First-principles data

Compound & Space group & Method & Remark & Formation enthalpy [eV per atom] \\
\hline
triclinic ZrVTeS₇ & P1 & DFT-PBE & - & -0.72 \\
orthorhombic Al₃B₄N₆P & Imm2 & PET-MAD-S 1.6 (machine-learned potential) & - & -0.93 \\
hexagonal DyLaRu₆B₃C & P6̄m2 & r2SCAN+D3(BJ)-ATM & - & -0.37 \\
HgZn7SeS7 & Pm & DFT-PBE & - & -0.69 \\
rhombohedral ordered KTa₀.₂₅Nb₀.₇₅S₃ & R3m & AM05 & doubtful: it includes the strain energy of another functional's geometry & -1.04 \\
rhombohedral ordered NaTa₀.₅Nb₀.₅O₃ & R3 & DFT-PBEsol & - & -2.64 \\
monoclinic TiGe₂O₆ & C2 & DFT (LDA) & - & -2.33 \\
Mg6Sb2PAs & C2/m & DFT-PBE & doubtful: it includes the strain energy of another functional's geometry & -0.32 \\